Calculated properties

Crystal; System; Theory; Remark; Result
gaseous HfCpCl3; name: trichloro(cyclopentadienyl)hafnium; G0W0@ωB97X-D3(BJ)//ωB97X-D3(BJ); not checked against measurements; IE of occupied level 13, numbered from the top with degenerate levels merged 28.1 eV
gaseous Ni(C2H4)(CO)3; name: tricarbonyl(ethylene)nickel; G0W0@ωB97X-D3(BJ)//ωB97X-D3(BJ); not checked against measurements; "IE of occupied level 13, numbered from the top with degenerate levels merged 19.1 eV; IE of occupied level 14, numbered from the top with degenerate levels merged 19.9 eV; IE of occupied level 15, numbered from the top with degenerate levels merged 24.7 eV; IE of occupied level 16, numbered from the top with degenerate levels merged 34.8 eV"
gaseous Ru(CO)2(CNMe); name: dicarbonyl(methyl isocyanide)ruthenium; G0W0@ωB97X-D3(BJ)//ωB97X-D3(BJ); not checked against measurements; "IE of occupied level 13, numbered from the top with degenerate levels merged 18.2 eV; IE of occupied level 14, numbered from the top with degenerate levels merged 19.1 eV; IE of occupied level 15, numbered from the top with degenerate levels merged 25.5 eV; IE of occupied level 16, numbered from the top with degenerate levels merged 30.4 eV; IE of occupied level 17, numbered from the top with degenerate levels merged 33.1 eV; IE of occupied level 18, numbered from the top with degenerate levels merged 33.9 eV"
gaseous IrCp(CO)(PH3); name: carbonyl(cyclopentadienyl)(phosphine)iridium; G0W0@ωB97X-D3(BJ)//ωB97X-D3(BJ); not checked against measurements; "IE of occupied level 13, numbered from the top with degenerate levels merged 14.5 eV; IE of occupied level 14, numbered from the top with degenerate levels merged 14.8 eV; IE of occupied level 15, numbered from the top with degenerate levels merged 15.5 eV; IE of occupied level 16, numbered from the top with degenerate levels merged 17.8 eV; IE of occupied level 17, numbered from the top with degenerate levels merged 18.1 eV; IE of occupied level 18, numbered from the top with degenerate levels merged 18.2 eV"
gaseous FeCpCl(CO)2; name: dicarbonylchloro(cyclopentadienyl)iron; G0W0@ωB97X-D3(BJ)//ωB97X-D3(BJ); not checked against measurements; "IE of occupied level 13, numbered from the top with degenerate levels merged 16.2 eV; IE of occupied level 14, numbered from the top with degenerate levels merged 16.5 eV; IE of occupied level 15, numbered from the top with degenerate levels merged 18.4 eV; IE of occupied level 16, numbered from the top with degenerate levels merged 18.8 eV; IE of occupied level 17, numbered from the top with degenerate levels merged 19.0 eV; IE of occupied level 18, numbered from the top with degenerate levels merged 19.4 eV"
gaseous FeCl2(CO)4; name: tetracarbonyldichloroiron; G0W0@ωB97X-D3(BJ)//ωB97X-D3(BJ); not checked against measurements; "IE of occupied level 13, numbered from the top with degenerate levels merged 20.7 eV; IE of occupied level 14, numbered from the top with degenerate levels merged 23.6 eV; IE of occupied level 15, numbered from the top with degenerate levels merged 36.6 eV"
gaseous Ru(CO)3(NCMe); name: (acetonitrile)tricarbonylruthenium; G0W0@ωB97X-D3(BJ)//ωB97X-D3(BJ); not checked against measurements; "IE of occupied level 13, numbered from the top with degenerate levels merged 18.0 eV; IE of occupied level 14, numbered from the top with degenerate levels merged 18.2 eV; IE of occupied level 15, numbered from the top with degenerate levels merged 18.5 eV; IE of occupied level 16, numbered from the top with degenerate levels merged 26.0 eV; IE of occupied level 17, numbered from the top with degenerate levels merged 30.0 eV; IE of occupied level 18, numbered from the top with degenerate levels merged 33.7 eV"
gaseous Ir(PMe3); name: (trimethylphosphine)iridium; G0W0@ωB97X-D3(BJ)//ωB97X-D3(BJ); not checked against measurements; "IE of occupied level 13, numbered from the top with degenerate levels merged 22.5 eV; IE of occupied level 14, numbered from the top with degenerate levels merged 24.4 eV"
gaseous PFBr; name: bromofluorophosphorus; G0W0@ωB97X-D3(BJ)//ωB97X-D3(BJ); not checked against measurements; "IE of occupied level 13, numbered from the top with degenerate levels merged 20.8 eV; IE of occupied level 14, numbered from the top with degenerate levels merged 25.2 eV; IE of occupied level 15, numbered from the top with degenerate levels merged 38.3 eV"
gaseous C6HF5; name: pentafluorobenzene; G0W0@ωB97X-D3(BJ)//ωB97X-D3(BJ); -; "IE of occupied level 13, numbered from the top with degenerate levels merged 18.7 eV; IE of occupied level 14, numbered from the top with degenerate levels merged 19.8 eV; IE of occupied level 15, numbered from the top with degenerate levels merged 20.0 eV"
gaseous SeMe(OtBu); name: (tert-butoxo)(methyl)selenium; G0W0@ωB97X-D3(BJ)//ωB97X-D3(BJ); not checked against measurements; "IE of occupied level 13, numbered from the top with degenerate levels merged 20.5 eV; IE of occupied level 14, numbered from the top with degenerate levels merged 22.5 eV; IE of occupied level 15, numbered from the top with degenerate levels merged 23.7 eV; IE of occupied level 16, numbered from the top with degenerate levels merged 25.2 eV; IE of occupied level 17, numbered from the top with degenerate levels merged 30.7 eV"
gaseous Hf(tBu)Cl3; name: (tert-butyl)trichlorohafnium; G0W0@ωB97X-D3(BJ)//ωB97X-D3(BJ); not checked against measurements; "IE of occupied level 13, numbered from the top with degenerate levels merged 24.6 eV; IE of occupied level 14, numbered from the top with degenerate levels merged 25.1 eV; IE of occupied level 15, numbered from the top with degenerate levels merged 25.1 eV"
gaseous GeH3(OiPr); name: isopropoxygermane; G0W0@ωB97X-D3(BJ)//ωB97X-D3(BJ); not checked against measurements; "IE of occupied level 13, numbered from the top with degenerate levels merged 22.6 eV; IE of occupied level 14, numbered from the top with degenerate levels merged 24.5 eV; IE of occupied level 15, numbered from the top with degenerate levels merged 30.4 eV"
gaseous Nb(NtBu)Cl; name: (tert-butylimido)chloroniobium; G0W0@ωB97X-D3(BJ)//ωB97X-D3(BJ); not checked against measurements; "IE of occupied level 13, numbered from the top with degenerate levels merged 17.6 eV; IE of occupied level 14, numbered from the top with degenerate levels merged 22.3 eV; IE of occupied level 15, numbered from the top with degenerate levels merged 22.7 eV; IE of occupied level 16, numbered from the top with degenerate levels merged 23.6 eV; IE of occupied level 17, numbered from the top with degenerate levels merged 26.6 eV"
gaseous SeCl3; name: selenium trichloride; G0W0@ωB97X-D3(BJ)//ωB97X-D3(BJ); not checked against measurements; "IE of occupied level 13, numbered from the top with degenerate levels merged 21.6 eV; IE of occupied level 14, numbered from the top with degenerate levels merged 22.2 eV; IE of occupied level 15, numbered from the top with degenerate levels merged 25.1 eV; IE of occupied level 16, numbered from the top with degenerate levels merged 25.4 eV; IE of occupied level 17, numbered from the top with degenerate levels merged 27.8 eV"
gaseous CoHF2; name: difluorohydridocobalt; G0W0@ωB97X-D3(BJ)//ωB97X-D3(BJ); not checked against measurements; "IE of occupied level 13, numbered from the top with degenerate levels merged 15.1 eV; IE of occupied level 14, numbered from the top with degenerate levels merged 16.5 eV; IE of occupied level 15, numbered from the top with degenerate levels merged 16.7 eV; IE of occupied level 16, numbered from the top with degenerate levels merged 17.2 eV; IE of occupied level 17, numbered from the top with degenerate levels merged 35.8 eV"